## gaseous TiCl3(NEtMe)⁺, doublet, cation of: trichloro(ethylmethylamido)titanium
ωB97X-D3(BJ) results
remark: the ion is at best metastable
Hirshfeld charge of the titanium atom: 0.52 e
Hirshfeld atomic charge of each Cl: -0.03 e
Hirshfeld partial charge on the ethylmethylamino group: 0.55 e
unpaired spin population on titanium from Hirshfeld analysis: 0.02
integrated spin density on each Cl atom (Hirshfeld partitioning): 0.03
integrated Hirshfeld spin density on the ethylmethylamido ligand: 0.93

## Al (#225), Cu-F complex (substitutional Cu and off-center substitutional F on two Al sites), 108-site supercell, pair separation 3.36 Å, lattice-site separation 4.88 Å, 2 common host neighbors, F coordinated by 3 Al
r2SCAN meta-GGA results
remark: this method missed its lab check on indium's pairs in Cu and Ag; may include binding to the vacancy beside F; may not be converged with the k-mesh
binding energy (positive for attraction): 0.010 eV